{"compound": "1L-SnS2/1L-GeSe", "method": "r2SCAN+rVV10", "remark": "unreliable, as it has next to no gap", "binding energy per unit area [meV/Å^2]": 17.2, "interlayer spacing [Å]": 3.27, "interface dipole energy [eV]": 0.411}
{"compound": "NaF(100) on ferroelectric orthorhombic HfO2(100)", "method": "r2SCAN+rVV10", "work of separation W_sep [J/m^2]": 0.853, "smallest cross-interface atomic separation [Å]": 2.13, "interface dipole potential [eV]": -2.63}
{"compound": "Ccce AuSn4(001) on F-43m AlSb(110)", "method": "r2SCAN+rVV10", "remark": "this method failed a lab check: work of separation", "work of separation W_sep [J/m^2]": 0.741}
{"compound": "Hf in contact with GaSb(110)", "method": "r2SCAN with HSE06 band edges", "remark": "this method failed a lab check: a barrier's change between two contacts on one III–V crystal; this method failed a lab check: a barrier's change between two nitrides or other such compounds on Si or Ge", "Φ_Bn [eV]": 0.269, "Φ_Bp [eV]": 0.268}
{"compound": "1L PtS2 contacted by TaN(110)", "method": "r2SCAN+rVV10 with HSE06 band edges", "remark": "the sheet didn't stay whole; this method failed a lab check: a barrier's change between two contacts, against spectra", "Φ_Bn [eV]": 1.77, "Φ_Bp [eV]": 0.879}
{"compound": "R-3m KSmS2(10-14) on I-42d CuInSe2(110)", "method": "r2SCAN+rVV10", "work of separation W_sep [J/m^2]": 0.560, "smallest cross-interface atomic separation [Å]": 2.31, "interface dipole potential [eV]": -1.43}
{"compound": "1L-CaI2/1L-GeI2", "method": "r2SCAN+rVV10 with HSE06 band edges", "remark": "this method failed a lab check: barrier for holes", "VBO (bottom layer − the top layer) [eV]": 0.832}
{"compound": "MgTiO3(01-12) on GdNbO4(010)", "method": "r2SCAN+rVV10", "work of separation W_sep [J/m^2]": 1.84, "smallest cross-interface atomic separation [Å]": 2.02, "interface dipole potential [eV]": 0.123}
{"compound": "a-SiO2–MoRe interface", "method": "r2SCAN with HSE06 band edges", "remark": "a learned potential made the glass; doubtful", "Φ_Bp [eV]": 5.05}
{"compound": "Ni3P(110)/AlNbO4(110) contact", "method": "r2SCAN+rVV10 with HSE06 band edges", "remark": "this method failed a lab check: a barrier's change between two metals on one substrate", "Φ_Bn [eV]": 1.61, "Φ_Bp [eV]": 3.50}
{"compound": "NaLuS2(10-14) on trigonal Si3N4(10-10)", "method": "r2SCAN+rVV10", "work of separation W_sep [J/m^2]": 1.40, "smallest cross-interface atomic separation [Å]": 2.12, "interface dipole potential [eV]": -0.167}
{"compound": "Ta2O5(110) deposited on rhombohedral Al2O3(01-12), fit 2", "method": "r2SCAN+rVV10 with HSE06 band edges", "VBO (film − the substrate) [eV]": 0.512, "CBO (film − the substrate) [eV]": -3.00}
{"compound": "SrO(100) on Bi2Te2Se(0001)", "method": "r2SCAN+rVV10", "work of separation W_sep [J/m^2]": 0.331, "smallest cross-interface atomic separation [Å]": 3.49, "interface dipole potential [eV]": -0.532}
{"compound": "Mg(0001) on AlB2(0001)", "method": "r2SCAN+rVV10", "work of separation W_sep [J/m^2]": 2.71, "smallest cross-interface atomic separation [Å]": 2.42, "Φ(film) − Φ(substrate) [eV]": -2.19}
{"compound": "Pnma TiSi(001) on P63/mmc Re(0001)", "method": "r2SCAN+rVV10", "work of separation W_sep [J/m^2]": 4.22, "smallest cross-interface atomic separation [Å]": 2.42, "Φ(film) − Φ(substrate) [eV]": -1.14}
{"compound": "KTaO3(110) deposited on Si(110)", "method": "r2SCAN+rVV10 with HSE06 band edges", "VBO (film − the substrate) [eV]": -3.38, "CBO (film − the substrate) [eV]": -1.07}